Computed values

RPBE run on Cl substituting for Co at the Σ9 (221)[1-10] symmetric tilt grain boundary in fluorite CoSi2, 0.79 solute atoms per nm² (remark: not checked against measurements; the solute's site lies off the boundary plane) finished: segregation energy from the same sort of site in bulk CoSi2 (negative if bound) at the most stable site = -0.06 eV